When IrSi2 in Fm-3m is calculated with G0W0@r2SCAN, the excited-electron lifetime at 2 eV from one-shot GW is 12.0 fs, the G0W0 electron inelastic mean free path at 2 eV is 9.1 nm, the G0W0 electron inelastic mean free path at 5 eV is 2.1 nm, the G0W0 quasiparticle lifetime of holes 2 eV below the Fermi level is 6.9 fs and the inelastic mean free path (IMFP) of 2 eV holes from G₀W₀ is 4.7 nm.

We ran r2SCAN meta-GGA on Ir2RhRu2Mg in P4mm and found that its incompressibility is 251 GPa.

When Al2SiSe in I-42d is calculated with r2SCAN meta-GGA, the κ_lat along the a axis at room temperature from the phonon Boltzmann equation in r2SCAN is 18.44 W/(m·K), the κ_lat,b (300 K, BTE, r2SCAN) is 18.44 W/(m·K), the phonon thermal conductivity along the c axis at room temperature from r2SCAN Boltzmann transport calculations is 17.42 W/(m·K), the r2SCAN BTE mean free path Λ_50 at 50% thermal conductivity accumulation at room temperature is 118.7 nm, the isotope-pure κ_ph at room temperature, averaged over directions (BTE, r2SCAN) is 18.95 W/(m·K) and the relative weight of four-phonon processes in the scattering of heat-conducting phonons at room temperature (r2SCAN Boltzmann transport) is 8.0 %.

We ran Meep, on r2SCAN on Bi2PtNbHf4 in I4/mcm (gap: HSE06) and found that its mask's best-focus shift between two pitches is 6.6 nm and its contrast of the reticle's dense line/space pattern is 94.1 %.

We ran r2SCAN meta-GGA on the (010) Ga20Zn5O2N22 surface in Imm2 and found that its surface energy is 0.92 J m-2.

We ran perturbation theory (r2SCAN) on Ag3NSeO3 in R3c and found that its optical dielectric constant (AMSET input) is 5.1.

When ordered Sn0.5Si0.5F3 in R-3m is calculated with harmonic phonons in HSE06+D3 (as a correction to r2SCAN+rVV10's), the wavenumber of the lowest-lying q = 0 optical phonon at the HSE06 level (negative for an unstable mode) is -76 1/cm, the highest Γ-point phonon frequency without LO-TO splitting (HSE06) is 718 1/cm, the wavenumber of the softest cell-doubling phonon with the HSE06 hybrid functional (negative when imaginary) is -76 1/cm, the largest imaginary phonon frequency (HSE06, given as negative, 0 if none) is -76 1/cm and the maximum phonon frequency (HSE06) is 833 1/cm.

We ran r2SCAN meta-GGA on the (116) Al2BaGe2 surface in I4/mmm and found that its surface energy is 0.69 J m-2.

We ran r2SCAN meta-GGA on Si3P4 in C2/m and found that its computed electronic band gap is 0.77 eV.

We ran r2SCAN meta-GGA on Ti4Zn3N7 in R3 and found that its incompressibility is 174 GPa.

We ran Boltzmann equation in r2SCAN+U on delafossite CoCuO2 in R-3m (temperature: 300) and found that its average lattice thermal conductivity at room temperature (r2SCAN+U) is 118.9 W/(m·K), its lowest directional κ_L at room temperature (r2SCAN+U, phonon BTE) is 114.23 W/(m·K), its r2SCAN+U Boltzmann-transport phonon thermal conductivity anisotropy factor (highest/lowest direction) at room temperature is 1.06, its mean fractional linewidth ⟨Γ/ω⟩ at room temperature from the r2SCAN+U phonon Boltzmann equation is 1.69 % and its wave-like tunneling fraction of the lattice thermal conductivity at room temperature from the Boltzmann transport equation with r2SCAN+U is 0.07 %.

When CdSc3C in Pm-3m is calculated with r2SCAN meta-GGA, the formation energy is -0.56 eV per atom.